We ran DFT-r2SCAN on a stack of monoclinic HfO2(001) between TiN(111) electrodes (interface 1) (remark: one small model of the interface) and found that its density per area of Ti–Hf bonds joining the electrode to the oxide is 2.5 per nm², its mean electrode-to-oxide Ti-Hf bond length is 3.03 angstrom, its density per area of Ti–O bonds joining the electrode to the oxide is 20.1 per nm² and its mean electrode-to-oxide Ti-O bond length is 2.19 angstrom.